Calculated properties

Formula & Symmetry & System & Theory & Remark & Result & experiment \\
\hline
α-cristobalite SiO$_2$ & P4$_1$2$_1$2 & (001) slab, film thickness 5.3 Å & DFT-PBE & - & ionization potential 7.93 eV & SiO2 (amorphous): ionisation energy = 9.4 eV \\
pyrite-type PtSb2 & Pa-3 & - & DFT-PBE & - & electronic density of states near the Fermi level (within about 0.4 eV) 0.205 states/eV per atom & - \\
MnNiAlSi & F$\bar{4}$3m & - & MACE-MPA-0 (machine-learned potential) & - & lowest zone-center optical phonon frequency (negative if imaginary) 194.7 cm⁻¹ & - \\
FePd & R-3m & (11-20) surface, 5.4 Å film & DFT-PBE & - & electron work function 4.43 eV & - \\
rutile VO$_2$ & - & - & DFT (LDA) & - & magnetic moment per atom 0.31 μB per atom & - \\
body-centered tetragonal ZnO & - & - & DFT-PBEsol & - & theoretical band gap 0.69 eV & ZnO (adamantine, P63mc): band gap = 3.3 eV (300 K) \\
La$_2$MnFeSi$_2$ & P$\bar{4}$m2 & - & DFT-PBE & doubtful: it includes the strain energy of another functional's geometry & mixing enthalpy with respect to P4/nmm LaFeSi and P4/nmm LaMnSi 13.54 meV per atom & - \\
SrHfZn$_3$CdSb$_4$ & Pm & - & LAK & - & electronic density of states near the Fermi level (within about 0.4 eV) 0.293 states/eV per atom & - \\
SnSiGe$_2$S$_8$ & C2 & - & DFT-PBE & - & mean separation ⟨d⟩ between germanium and its 4 closest neighbors 2.259 Å; mean separation ⟨d⟩ between tin and its 4 closest neighbors 2.439 Å & - \\
perovskite KNiF3 & Pm-3m & Bi substituting for Ni, 1 in 6 & SCAN & doubtful: the moment doesn't fit the electron count, so bands are partly filled on this k-mesh & net spin magnetic moment per cell 1.389 Bohr magnetons; largest on-site spin moment 1.655 Bohr magnetons & - \\
CdZnO2 & R3m & neutral O vacancy (next to 1 Cd and 3 Zn), 28-atom cell, from the pure elements & DFT-PBE & - & formation energy E$_f$ 3.06 eV & - \\
Ga$_6$TeSe$_3$S$_2$ & Cm & - & PBE+D3(BJ) & - & average layer-to-layer distance 7.956 Å & - \\
GeSiP2 & Cm & sheet, 2 layers & PBE+D3 & doubtful & electron affinity (EA) 3.90 eV & - \\
MgSiO$_3$ & R32 & - & revPBE+D3 & - & electron effective mass m* 0.37 m0 & - \\
CuMgS$_2$ & C2/m & (100) slab, film thickness 6.7 Å & DFT-PBEsol & - & mean NN distance 2.354 Å; film thickness (nucleus to nucleus) 5.280 Å; shortest interatomic distance 2.296 Å & - \\
zinc-blende ZnS & - & In replacing Zn (In$_\text{Zn}$), substitution level 1/16 & PBE+D3(BJ) & - & net spin magnetic moment per cell 0.926 Bohr magnetons; largest on-site spin moment 0.428 Bohr magnetons & - \\